RPA@r2SCAN gives Hf₄AuAsO₂ in P6̄m2 a ΔHf of -1.4 eV per atom.
PBEsol+DMFT gives VSb₃Se₈ in R3̄m a calculated band gap of 0.0 eV.
PBEsol+DMFT predicts that LaRh₂O₆ in P3̄1m (-1.2% biaxial strain in the (10-10) plane) has a calculated band gap of 0.0 eV.
GGA-PBEsol gives CrFe₅Cu₂ in I4/mmm (remark: doubtful) a net magnetization of 0.8 μ_B/atom.
EAM (force field) gives Ta₆Mo in I4/mmm (-3% biaxial strain in the (110) plane) a mean atomic volume of 17 A^3/atom.
GGA-PBEsol predicts that Zr₄HfCrN₆ in C2/m has a density of states N(E) averaged over approximately EF ± 0.4 eV of 0.342 states/eV per atom, a DOS spin polarization near EF of -6.17 % and a maximum site-projected spin moment of 1.137 μB.
HSE03 predicts that BaLi₄Sb₂ in R3̄m (+6.75% shear strain between [0001] and [11-20]) has a threshold energy for strong absorption (10 per micrometer) of 1.886 eV, an optical reflectivity at a wavelength of 589 nm of 36.31 %, an index of refraction n for 589 nm light of 3.739, an extinction coefficient κ (λ = 589 nm) of 1.013, an index of refraction n for 193 nm light of 0.951 and an extinction coefficient κ (λ = 193 nm) of 1.894.
RPA@r2SCAN gives AsTlF₆ in R3̄ (remark: doubtful: it includes the strain energy of another functional's geometry) a ΔHf of -1.8 eV per atom.
r²SCAN gives Hf₄Pd₂AgAu₅ in I4mm (I4mm order with 40% unlike pairs) a calculated band gap of 0.0 eV.
GGA-PBEsol predicts that Pt₃Ni₄Cu in I4/mmm (at 5 GPa) has a lattice parameter along the a axis of 3.713 angstrom, a unit cell dimension c of 14.09 angstrom, a density of 15.11 g/cc, an average nearest-neighbor distance of 2.546 angstrom, a minimum distance from Cu to its nearest neighbors of 2.535 angstrom and a longest Cu bond length in the first coordination shell of 2.626 angstrom.
r²SCAN gives Au₃Mg₄ in I4/mmm (+3.6% biaxial strain in the (110) plane) a mean atomic volume of 19 A^3/atom.
SG4 predicts that PdHF6 in C2/m (remark: doubtful: the average over energy may be far from the value at the Fermi level itself, and can even change the other way) has a density of states N(E) averaged over approximately EF ± 0.2 eV of 0.749 states/eV per atom.